Cu₃I₂O₄Sr₂ [I4/mmm]
functional: r²SCAN+U
magnetisation: 0.053 T

La₃OSn [C2/m]
functional: r²SCAN+rVV10
unscreened plasma energy of free electrons: 2.70 eV
least unscreened plasma energy over polarisations: 2.47 eV
lowest plasmon: 8.19 eV
sunlight absorbed by an opaque piece: 48 %
daylight through a 10 nm film: 31 %
width of hyperbolic range: 0.00 eV